crystal & symmetry & case & method & work function φ [eV] \\
\hline
(20$\bar{2}$5) Ag1 As2 Si3 Y4 surface & R$\bar{3}$m, #166 & - & r2SCAN & 3.83 \\
Ac2IrN3 & Immm & (112) surface & r2SCAN+rVV10 & 3.34 \\
Ac2Au & Pnma & (010) surface & r2SCAN & 2.85 \\
(100) N5 Ti4 surface & P$\bar{1}$, #2 & - & r2SCAN & 3.77 \\
Ti5Ga2 & Imma & (107) surface & PBEsol & 4.32 \\
(102) B2 Fe5 Si1 surface & I4/mcm, #140 & - & r2SCAN & 4.67 \\
(001) Ce1 Ni3 surface & Pmma, #51 & NM calculation & r2SCAN+rVV10 & 3.60 \\
(010) Al3 Ge2 Ru1 surface & Pbcn, #60 & - & r2SCAN & 4.59 \\
(001) Co2 Ge3 Ni1 surface & Cmmm, #65 & - & r2SCAN & 4.89 \\
(100) rock-salt ZrS surface & Fm$\bar{3}$m, #225 & - & r2SCAN & 3.22 \\
Mg2Ni3Pt & R-3m & (11-23) surface & r2SCAN & 4.24 \\
(10$\bar{1}$3) Fe1 Mn2 Rh3 surface & P$\bar{3}$m1, #164 & - & r2SCAN & 4.33 \\
(213) tetragonal ZrH$_{2}$ surface & - & - & r2SCAN & 3.28 \\
(112) Co1 P1 Pt1 surface & Pnma, #62 & NM calculation & r2SCAN & 5.06 \\
RuIr3Ga4 & Im-3m & (100) surface & r2SCAN & 4.58 \\
(111) Nb1 Pt5 Si1 surface & P4/mmm, #123 & - & r2SCAN+rVV10 & 5.10 \\
(120) B1 Ni3 surface & Pnma, #62 & NM calculation & r2SCAN+rVV10 & 4.87 \\
(10$\bar{1}$1) Ge2 Sn1 surface & P$\bar{3}$m1, #164 & - & r2SCAN & 4.87 \\
Pd2Hg2Al & I4/mmm & (001) surface & r2SCAN & 4.37 \\
Mn5As4 & P-43m & (310) surface & r2SCAN & 4.95 \\
(001) Ba1 Ga4 La3 surface & P2$_{1}$/m, #11 & - & r2SCAN+rVV10 & 2.31 \\
(110) Hf1 Zn1 surface & Pm$\bar{3}$m, #221 & - & r2SCAN & 4.29 \\
(100) Fe1 Re1 V6 surface & I4/mmm, #139 & - & r2SCAN & 4.68 \\
(0001) H1 Ti3 surface & P$\bar{3}$m1, #164 & - & r2SCAN & 4.59 \\
(21$\bar{3}$1) Ir1 La3 O6 surface & R$\bar{3}$, #148 & - & r2SCAN & 3.62 \\
Ba2PdGeO6 & Fm-3m & (210) surface & r2SCAN+rVV10 & 4.92 \\
(001) Ba2 Ca2 Cu3 O8 surface & I4/mmm, #139 & - & r2SCAN & 3.00 \\
(010) Ba1 Ge5 Y4 surface & Cmcm, #63 & - & r2SCAN & 2.52 \\
Ni2Pd3Pt5 & P4/mmm & (102) surface & r2SCAN & 4.96 \\
(0001) Ag1 Bi1 S2 surface & R$\bar{3}$m, #166 & - & r2SCAN+rVV10 & 6.36 \\
(102) Ca1 Eu2 Zn1 surface & P4/mmm, #123 & - & r2SCAN & 3.00 \\
YHf2ZrN4 & P21/m & (210) surface & r2SCAN & 1.77 \\